1. CrMnAs in P4/nmm: r2SCAN meta-GGA formation enthalpy -0.30 eV/atom
2. Li2Ba2BeSi5O14 in P2: r2SCAN meta-GGA formation enthalpy -3.03 eV/atom
3. CaIrGe in Pnma: r2SCAN meta-GGA formation enthalpy -0.73 eV/atom
4. Heusler LiNi2Ge in Fm-3m: DFT (PBE) formation enthalpy -0.36 eV/atom
5. Cs3Rb2(SCN)5 in P1: r2SCAN meta-GGA formation enthalpy -0.52 eV/atom
6. GaVF3 in R3m: r²SCAN+U formation enthalpy -2.40 eV/atom
7. Zr2N2Te in P63/mmc: r²SCAN+rVV10 formation enthalpy -1.71 eV/atom
8. NaLi4Ba in F-43m: r2SCAN meta-GGA formation enthalpy 0.02 eV/atom
9. Ag7CuAs4O14Cl in Cc: r2SCAN meta-GGA formation enthalpy -0.87 eV/atom
10. CuPdO2 in Pmmm: r2SCAN meta-GGA formation enthalpy -0.66 eV/atom
11. LiYSiO4 in P21/c: r2SCAN meta-GGA formation enthalpy -3.27 eV/atom
12. Hf2MnCo4Sn in Fd-3m: r2SCAN meta-GGA formation enthalpy -0.37 eV/atom